TlNiAlF₆ (P312), +1.2% biaxial strain parallel to (0001) by evGW@r2SCAN (remark: doubtful: the step to a band edge, which was taken from another method's bands, may not hold here) => calculated VBM–CBM gap 9.4 eV
La₃Cu₂Zn₄ (C2/m), [100]–[010] shear strain: +1.2% by HISS => calculated VBM–CBM gap 0.0 eV
LaGaB₂O₆ (R3̄) by DFT-PBEsol => calculated VBM–CBM gap 4.5 eV
Ca₂CdO₃ (P3̄m1) by hybrid DFT (HSE06) => calculated VBM–CBM gap 3.9 eV
BaCuPTe4 (I-4) by DFT-PBEsol => calculated VBM–CBM gap 0.0 eV
C14H4S12 (P-1), +3% uniaxial strain along [010], other dimensions held by r2SCAN+D4 (remark: doubtful: the cells may differ in a second way, such as a distortion that only some of them made, so their differences needn't come from the stated change) => calculated VBM–CBM gap 1.3 eV
Ge₃H₁₀Cl₂N₂O₄ (P1̄) by r2SCAN+D3(BJ) => calculated VBM–CBM gap 4.4 eV
CoPt₆Sn (P4/mmm) by AM05 => calculated VBM–CBM gap 0.0 eV